Computed values

- isolated phosphorus adatom on an unsupported 2H-MoS2 monolayer: HSE06 hybrid DFT (remark: the same atoms are lower as another defect; such sites, shapes and spins missed their lab check) perpendicular height of the P atom above the sheet's outermost atomic plane for q = 0 2.01 Å, Bader (QTAIM) charge of the P atom, q = 0 0.35 e, total spin moment, charge state -1 0.0 μ_B, nearest-neighbour P–S distance in charge state -1 1.94 Å, perpendicular height of the P atom above the sheet's outermost atomic plane for q = -1 1.98 Å, Bader (QTAIM) charge of the P atom, q = -1 0.27 e